Relaxed structures from a DFT study of Al on Zn's site at the intrinsic stacking fault on (111) in ZnS (F-43m)

They can include metastable forms and reference structures, such as a clean host or a free molecule. Learned potentials proposed many of the starting structures, and made any amorphous part.

A guest at one site (AlS96Zn95, charge +1), relaxed in r2SCAN:
192
Lattice="11.4345 -6.6017 0 0 13.2034 0 0 0 24.9151" pbc="T T T"
Zn 9.518 -3.294 0.008
Zn 3.848 -0.021 -0.001
Zn 7.632 -0.002 0.003
Zn 11.432 0.008 0.003
Zn 1.906 3.344 -0.001
Zn 5.729 3.307 0.008
Zn 9.523 3.294 0.003
Zn 3.815 6.61 0.003
Zn 7.615 6.6 0.003
Zn 11.398 6.581 -0.001
Zn 1.906 9.89 0.008
Zn 5.724 9.896 0.003
S 5.715 -3.301 2.325
S 9.526 -3.299 2.328
S 0.008 0.005 2.312
S 3.804 0.004 2.312
S 7.622 0.002 2.325
S 1.906 3.291 2.312
S 5.721 3.303 2.328
S 9.532 3.301 2.326
S 0 6.599 2.325
S 3.813 6.599 2.325
S 7.625 6.604 2.325
S 1.906 9.899 2.328
Zn 7.62 -4.4 3.114
Zn 11.43 -4.398 3.11
Zn 5.716 -1.099 3.106
Zn 9.527 -1.098 3.114
Zn 3.817 2.203 3.11
Zn 7.627 2.202 3.114
Zn 1.906 5.499 3.106
Zn 5.72 5.504 3.114
Zn 9.531 5.503 3.106
Zn 0 8.799 3.114
Zn 3.813 8.799 3.114
Zn 1.906 12.097 3.11
S 7.623 -4.4 5.439
S 1.906 -1.1 5.434
S 5.714 -1.098 5.432
S 9.528 -1.1 5.439
S 0.001 2.2 5.434
S 3.812 2.2 5.434
S 7.625 2.201 5.439
S 1.906 5.497 5.433
S 5.719 5.502 5.439
S 9.533 5.503 5.433
S 0.001 8.801 5.439
S 3.812 8.801 5.439
Zn 9.529 -5.501 6.218
Zn 3.812 -2.201 6.218
Zn 7.621 -2.199 6.217
Zn 1.906 1.1 6.218
Zn 5.718 1.101 6.218
Zn 9.529 1.1 6.221
Zn 0 4.401 6.218
Zn 3.813 4.401 6.218
Zn 7.627 4.403 6.217
Zn 1.906 7.698 6.217
Zn 5.718 7.702 6.221
Zn 0.001 11.002 6.218
S 9.53 -5.501 8.548
S 3.812 -2.2 8.548
S 7.622 -2.2 8.548
S 1.906 1.1 8.548
S 5.717 1.1 8.548
S 0.001 4.401 8.548
S 3.812 4.401 8.548
S 7.625 4.402 8.548
S 1.906 7.701 8.548
S 0.001 11.003 8.548
S 9.529 1.1 8.551
S 5.718 7.702 8.551
Zn 5.718 -3.3 9.33
Zn 9.529 -3.3 9.328
Zn 0.001 0 9.329
Zn 3.812 0 9.329
Zn 7.623 0 9.33
Zn 1.906 3.301 9.329
Zn 5.719 3.301 9.328
Zn 9.53 3.301 9.33
Zn 0.001 6.601 9.33
Zn 3.812 6.601 9.33
Zn 7.624 6.602 9.33
Zn 1.906 9.902 9.328
S 5.718 -3.3 11.67
S 9.53 -3.301 11.668
S 0 0 11.67
S 3.812 0 11.67
S 7.623 -0.001 11.67
S 1.906 3.301 11.67
S 5.717 3.301 11.668
S 9.529 3.302 11.67
S 0.002 6.602 11.67
S 3.811 6.602 11.67
S 7.624 6.601 11.67
S 1.906 9.903 11.668
Zn 9.529 -5.501 12.445
Zn 3.812 -2.201 12.445
Zn 7.625 -2.201 12.447
Zn 1.906 1.1 12.444
Zn 5.718 1.101 12.445
Zn 9.529 1.1 12.443
Zn 0 4.401 12.445
Zn 3.813 4.401 12.445
Zn 7.622 4.4 12.447
Zn 1.906 7.704 12.447
Zn 5.718 7.702 12.443
Zn 0.001 11.002 12.445
S 9.527 -5.501 14.791
S 3.813 -2.202 14.791
S 7.628 -2.203 14.792
S 1.906 1.1 14.791
S 5.72 1.1 14.791
S 9.529 1.1 14.787
S 0 4.403 14.791
S 3.813 4.403 14.791
S 7.619 4.399 14.792
S 1.906 7.707 14.792
S 5.718 7.702 14.787
S -0.001 11.001 14.791
Zn 3.814 -0.001 15.547
Zn 1.906 3.304 15.547
Zn 11.432 6.6 15.547
Zn 5.721 -3.303 15.555
Zn 9.532 -3.303 15.562
Zn 7.626 -0.002 15.555
Zn 5.714 3.299 15.562
Zn 9.526 3.299 15.555
Zn 0 6.605 15.555
Zn 3.812 6.605 15.555
Zn 7.62 6.6 15.555
Zn 1.906 9.906 15.562
S 5.723 -3.304 17.899
S 9.537 -3.305 17.914
S 3.819 -0.004 17.899
S 7.629 -0.003 17.899
S 1.906 3.31 17.899
S 5.709 3.296 17.913
S 9.523 3.298 17.899
S 0.001 6.608 17.899
S 3.812 6.609 17.899
S 7.618 6.598 17.899
S 11.427 6.598 17.899
S 1.906 9.912 17.913
Zn 1.906 -1.088 18.634
Zn 0.011 2.195 18.634
Zn 3.801 2.195 18.634
Zn 5.731 -1.108 18.664
Zn 9.536 -1.098 18.67
Zn 7.622 2.194 18.67
Zn 11.429 2.205 18.67
Zn 1.906 5.517 18.663
Zn 5.711 5.504 18.67
Zn 9.516 5.494 18.663
Zn 3.817 8.807 18.67
Zn 7.624 8.796 18.669
S 7.635 -4.405 21.011
S 5.726 -1.105 21.006
S 9.538 -1.108 21.011
S 1.906 -1.047 21.033
S 0.047 2.174 21.033
S 3.766 2.174 21.033
S 7.612 2.197 21.011
S 1.906 5.511 21.006
S 5.709 5.494 21.011
S 9.521 5.497 21.006
S 0.003 8.814 21.011
S 3.81 8.814 21.011
Zn 3.849 -2.21 21.812
Zn 7.634 -2.207 21.799
Al 1.906 1.1 21.794
Zn 5.745 1.072 21.812
Zn 9.529 1.1 21.793
Zn 0.011 4.439 21.812
Zn 3.801 4.44 21.812
Zn 7.613 4.395 21.799
Zn 11.397 4.392 21.813
Zn 1.906 7.714 21.799
Zn 5.718 7.702 21.793
Zn 9.502 7.674 21.812
S 9.525 -5.496 24.13
S 7.62 -2.199 24.126
S 11.428 -2.2 24.13
S 1.906 1.1 24.069
S 5.722 1.106 24.13
S 9.529 1.1 24.122
S 3.819 4.401 24.13
S 7.627 4.403 24.126
S 1.906 7.698 24.126
S 5.718 7.702 24.122
S 0.003 10.997 24.13
S 3.809 10.997 24.13

A guest at one site (AlS96Zn95, charge +1), relaxed in r2SCAN:
192
Lattice="11.4345 -6.6017 0 0 13.2034 0 0 0 24.9151" pbc="T T T"
Zn 9.54 -3.263 0.009
Zn 3.838 -0.027 0.009
Zn 1.895 3.34 0.009
Zn 9.49 3.292 0.009
Zn 7.596 6.574 0.009
Zn 1.944 9.894 0.01
S 5.714 -3.298 2.323
S 9.522 -3.299 2.327
S 0 0.001 2.266
S 3.816 0.006 2.327
S 7.623 0.001 2.32
S 1.912 3.302 2.327
S 5.72 3.304 2.323
S 9.531 3.296 2.327
S 0 6.599 2.323
S 3.811 6.602 2.32
S 7.619 6.608 2.327
S 1.903 9.897 2.327
Zn 7.612 -4.394 3.12
Zn 1.942 -1.12 3.111
Zn 5.726 -1.102 3.116
Zn 9.526 -1.091 3.116
Zn 0 2.244 3.111
Zn 3.823 2.208 3.12
Zn 7.617 2.195 3.116
Zn 1.908 5.51 3.116
Zn 5.709 5.5 3.116
Zn 9.492 5.481 3.111
Zn 0 8.79 3.12
Zn 3.818 8.797 3.116
S 7.62 -4.398 5.44
S 1.898 -1.095 5.425
S 5.715 -1.097 5.438
S 9.528 -1.102 5.438
S 0 2.192 5.425
S 3.814 2.203 5.44
S 7.626 2.202 5.438
S 1.907 5.5 5.438
S 5.719 5.504 5.438
S 9.537 5.507 5.425
S 0 8.8 5.44
S 3.809 8.804 5.438
Zn 9.523 -5.498 6.222
Zn 3.809 -2.198 6.219
Zn 7.62 -2.197 6.226
Zn 1.911 1.104 6.222
Zn 5.72 1.102 6.226
Zn 9.528 1.098 6.226
Zn 0 4.4 6.219
Zn 3.814 4.404 6.226
Zn 7.625 4.403 6.219
Zn 1.906 7.7 6.226
Zn 5.714 7.704 6.226
Zn 0 10.998 6.222
S 9.529 -5.501 8.546
S 3.808 -2.198 8.545
S 1.905 1.101 8.546
S 0 4.398 8.545
S 7.626 4.404 8.545
S 0 11.005 8.546
S 7.622 -2.199 8.551
S 5.718 1.102 8.551
S 9.529 1.1 8.551
S 3.813 4.402 8.551
S 1.905 7.702 8.551
S 5.716 7.704 8.551
Zn 5.714 -3.298 9.334
Zn 9.528 -3.3 9.335
Zn 0 0.001 9.335
Zn 3.812 0.002 9.335
Zn 7.623 0.001 9.337
Zn 1.906 3.302 9.335
Zn 5.72 3.304 9.334
Zn 9.529 3.301 9.335
Zn 0 6.599 9.334
Zn 3.811 6.603 9.337
Zn 7.623 6.604 9.335
Zn 1.905 9.903 9.335
S 5.716 -3.299 11.669
S 9.529 -3.3 11.669
S 0 0.001 11.669
S 3.811 0.001 11.669
S 7.623 0.001 11.671
S 1.905 3.301 11.669
S 5.718 3.303 11.669
S 9.529 3.302 11.669
S 0 6.601 11.669
S 3.811 6.603 11.671
S 7.623 6.603 11.669
S 1.905 9.904 11.669
Zn 9.529 -5.501 12.452
Zn 3.811 -2.199 12.453
Zn 7.622 -2.2 12.45
Zn 1.906 1.101 12.452
Zn 5.717 1.102 12.451
Zn 9.529 1.101 12.451
Zn 0 4.402 12.453
Zn 3.812 4.401 12.451
Zn 7.623 4.402 12.453
Zn 1.905 7.703 12.451
Zn 5.718 7.704 12.45
Zn 0 11.004 12.452
S 9.529 -5.501 14.791
S 3.812 -2.2 14.793
S 7.623 -2.2 14.79
S 1.906 1.101 14.791
S 5.717 1.101 14.79
S 9.529 1.101 14.79
S 0 4.403 14.793
S 3.811 4.401 14.79
S 7.622 4.401 14.793
S 1.905 7.703 14.79
S 5.718 7.703 14.79
S 0 11.004 14.791
Zn 5.719 -3.301 15.563
Zn 9.528 -3.3 15.562
Zn 0 0.001 15.561
Zn 3.812 0.001 15.562
Zn 7.623 0.001 15.559
Zn 1.906 3.302 15.562
Zn 5.715 3.301 15.563
Zn 9.528 3.301 15.562
Zn 0 6.604 15.563
Zn 3.811 6.602 15.559
Zn 7.622 6.603 15.562
Zn 1.906 9.903 15.562
S 5.721 -3.303 17.905
S 9.528 -3.299 17.904
S 0 0.001 17.904
S 3.813 0.001 17.904
S 7.623 0.001 17.899
S 1.906 3.303 17.904
S 5.713 3.299 17.905
S 9.528 3.3 17.904
S 0 6.607 17.905
S 3.811 6.602 17.899
S 7.621 6.602 17.904
S 1.907 9.902 17.904
Zn 7.626 -4.402 18.674
Zn 1.908 -1.101 18.659
Zn 5.72 -1.101 18.667
Zn 9.528 -1.096 18.667
Zn 0 2.204 18.659
Zn 3.808 2.199 18.674
Zn 7.62 2.199 18.667
Zn 1.906 5.506 18.667
Zn 5.714 5.5 18.667
Zn 9.526 5.501 18.659
Zn 0 8.806 18.674
Zn 3.814 8.801 18.667
S 7.631 -4.405 21.026
S 1.914 -1.104 21.011
S 5.723 -1.103 21.011
S 9.529 -1.093 21.011
S 0 2.209 21.012
S 3.803 2.197 21.026
S 7.617 2.198 21.011
S 1.906 5.509 21.011
S 5.712 5.498 21.011
S 9.522 5.497 21.012
S 0 8.812 21.026
S 3.817 8.8 21.011
Zn 9.539 -5.507 21.746
Zn 1.896 1.094 21.746
Zn 0.001 11.015 21.746
Zn 3.825 -2.208 21.776
Zn 7.63 -2.198 21.782
Zn 5.716 1.094 21.782
Zn 9.523 1.105 21.782
Zn 0 4.417 21.775
Zn 3.805 4.404 21.782
Zn 7.61 4.394 21.776
Zn 1.911 7.707 21.782
Zn 5.718 7.695 21.782
S 9.575 -5.528 24.145
S 3.819 -2.205 24.119
S 7.632 -2.208 24.123
S 1.859 1.074 24.145
S 5.706 1.097 24.124
S 9.531 1.113 24.123
S 0 4.411 24.118
S 3.802 4.394 24.123
S 7.615 4.397 24.119
S 1.903 7.714 24.123
S 5.729 7.699 24.124
S 0 11.057 24.146
Zn 5.728 -3.306 24.911
Al 0 0 24.906
Zn 7.623 0.001 24.906
Zn 5.707 3.296 24.912
Zn 0 6.614 24.911
Zn 3.811 6.603 24.906
